Within HSE06, a Ca–As defect pair (Ca_{Ga}–As_{N}) in wurtzite gallium mononitride (remark: As_N–Ca_Ga can rearrange into a lower defect) is found to have a transition level above valence band (+3/+2) of 0.40 eV, a transition level below conduction band (+3/+2) of 2.80 eV, a transition level above valence band (+2/+1) of 0.52 eV, a transition level below conduction band (+2/+1) of 2.67 eV, a transition level above valence band (+1/0) of 0.70 eV and a transition level below conduction band (+1/0) of 2.49 eV.